Computed values

crystal	space group	system	method	remark	result
GaAl2CrS6	C2/c	-	r2SCAN	without LO-TO splitting	highest Γ-point phonon frequency 478 1/cm
NiVO3	P-1	-	r²SCAN+U	-	root-mean-square displacement of nickel atoms along a at 298 K 0.062 Å; rms displacement of Ni along the b axis at 298 K 0.065 Å; rms thermal displacement of Ni atoms parallel to c at 298 K 0.067 Å; root-mean-square displacement of vanadium atoms along a at 298 K 0.059 Å; rms displacement of V along the b axis at 298 K 0.059 Å; rms thermal displacement of V atoms parallel to c at 298 K 0.060 Å
TlH5P2O8	C2/c	-	r2SCAN	-	ΔE_hull 0.0 meV/atom; E_coh per atom 4.35 eV atom⁻¹; theoretical density 3.56 g/cm3; formation energy with SOC -1.631 eV atom⁻¹
MgFeV(P2O7)2	P1	-	r²SCAN+U and HSE06	-	vibrational frequency with the highest IR intensity 1151 1/cm; maximum IR mode intensity 3669 km/mol; summed IR intensity ΣI_IR 19493 km/mol; highest longitudinal-optic (LO) polar mode frequency 1286 1/cm
Al2Ge2O7	C2/c	-	r2SCAN	-	root-mean-square displacement of Al along one axis at 298 K 0.065 Å; root-mean-square displacement of Ge along one axis at 298 K 0.064 Å; root-mean-square displacement of O along one axis at 298 K 0.087 Å
strontium feldspar (SrAl2Si2O8)	-	-	r2SCAN	-	F_vib(50 K) 91 meV/atom; F_vib(100 K) 89 meV/atom; F_vib(200 K) 81 meV/atom; F_vib(298 K) 67 meV/atom; F_vib(600 K) -7 meV/atom; F_vib(1000 K) -157 meV/atom
zhangpeishanite (BaClF)	-	-	r2SCAN	-	average phonon frequency of the Ba atoms 100 1/cm; average phonon frequency of the Cl atoms 137 1/cm; average phonon frequency of the F atoms 229 1/cm
Cd7ZnTe8	F-43m	-	r2SCAN	-	powder SHG coefficient 56.6 pm/V; largest second-harmonic generation d coefficient for all-parallel polarisations 77.3 pm/V; refractive index n 2.749; Miller coefficient 0.201 pm/V
Cu2InGaS4	I-42m	at 600 K	r2SCAN	-	Λ_median of heat-carrying phonons 64 nm; thermal-conductivity-weighted median phonon group velocity 2.5 km s⁻¹; median phonon scattering time for heat-carrying modes 27 ps
Hf3TiO8	P-1	-	r2SCAN	-	F_vib(50 K) 70 meV/atom; F_vib(100 K) 68 meV/atom; F_vib(200 K) 60 meV/atom; F_vib(298 K) 45 meV/atom; F_vib(600 K) -37 meV/atom; F_vib(1000 K) -201 meV/atom
YAgSe2	P212121	holes	HSE06 with spin–orbit coupling	-	Seebeck coefficient (1e+18 cm⁻³ doping, 600 K) 512 μV K⁻¹; Seebeck coefficient (1e+19 cm⁻³ doping, 600 K) 316 μV K⁻¹; Seebeck coefficient (1e+20 cm⁻³ doping, 600 K) 141 μV K⁻¹; Seebeck coefficient (1e+21 cm⁻³ doping, 600 K) 60 μV K⁻¹
Nb3Te4	P63/m	-	r²SCAN+rVV10	-	average self-force constant of Nb 177 N/m; average self-force constant of Te 144 N/m
Mg2HgZn2Se5	I-4m2	-	r2SCAN	signs depend on the cell's orientation	second-order NLO tensor element d31 -25.5 pm/V
InV2O6	C2	-	r²SCAN+U and HSE06	has imaginary modes	electronic contribution to the dielectric constant 5.97; refractive index n 2.44; birefringence magnitude 0.477; reflectance R (hν < E_g) 0.176; electronic dipole polarizability 14.5 Å³ per formula unit; highest longitudinal-optic (LO) polar mode frequency 835 1/cm
CoGaAlO4	P4122	-	r²SCAN+U	-	root-mean-square displacement of Co along one axis at 0 K 0.039 Å; root-mean-square displacement of Ga along one axis at 0 K 0.035 Å; root-mean-square displacement of Al along one axis at 0 K 0.042 Å; root-mean-square displacement of O along one axis at 0 K 0.050 Å
tetragonal LaOF	-	-	r2SCAN	-	electronic contribution to the dielectric constant 3.38; ionic dielectric constant 10.8; refractive index n 1.84; birefringence magnitude 0.109; reflectance R (hν < E_g) 0.087; electronic dipole polarizability 5.11 Å³ per formula unit
BaGa2As2	P21/c	-	r²SCAN+rVV10 and r²SCAN	-	Fröhlich coupling constant α for holes 0.702; hole polaron binding energy 14 meV; polaronic hole mass 0.56 mₑ; mean LO phonon frequency ω_LO 20 meV
SrNiTeO6	P312	-	r²SCAN and r²SCAN+U	-	ordinary refractive index 2.342; refractive index for light polarized along the c axis 1.810
FeNF2	C2/m	-	r²SCAN+U+rVV10	without LO-TO splitting	highest Γ-point phonon frequency 2406 1/cm
Hg3Te2S	Cmc21	holes	r²SCAN with spin–orbit coupling	The undoped crystal's own electrons and holes change the coefficient by 10 μV/K or more up to 10¹⁹ per cm³ at 300 K, up to 10²⁰ at 600 K and up to 10²⁰ at 900 K, and the second set's often at heavier doping and lower temperature too. Those values, of which some even have their sign reversed, hang on the gap, and on giving electrons and holes the same relaxation time. r2SCAN usually makes a gap too narrow	Seebeck coefficient (1e+18 cm⁻³ doping, 300 K) -66 μV K⁻¹; Seebeck coefficient (1e+19 cm⁻³ doping, 300 K) 104 μV K⁻¹; Seebeck coefficient (1e+20 cm⁻³ doping, 300 K) 116 μV K⁻¹; Seebeck coefficient (1e+21 cm⁻³ doping, 300 K) 35 μV K⁻¹
Y2ZnSe4	Fd-3m	at 600 K	r²SCAN+rVV10	-	cubic force at classical thermal amplitudes (% of harmonic) 29; percent of heat-carrying phonon scattering due to four-phonon processes 17; Wigner coherence term as a percentage of total κ_L 12
YAgTe2	P-421m	-	r2SCAN	-	phonon-induced slope of E_g(T) at room temperature without thermal expansion -0.30 meV/K; electron-phonon zero-point renormalization of the band gap (fixed lattice) -38 meV; electron-phonon renormalization of the band gap at room temperature (fixed lattice) -110 meV
BaSrAg2P2	P-3m1	at 300 K	r²SCAN+rVV10	-	a-axis κ_ph within one 100 nm crystallite 3.2 W m⁻¹ K⁻¹; lattice thermal conductivity along the b axis within a single 100 nm grain 3.2 W m⁻¹ K⁻¹; lattice thermal conductivity along the c axis within a single 100 nm grain 2.1 W m⁻¹ K⁻¹
AgCd2GaSe4	I-42m	at 300 K	r²SCAN+rVV10	-	frequency ω at which the normalized cumulative κ_L reaches 50% 20 1/cm; frequency ω at which the normalized cumulative κ_L reaches 90% 70 1/cm